AuGa₃Rh (P3m1, no. 156) by r²SCAN -> bulk modulus B_0 126 GPa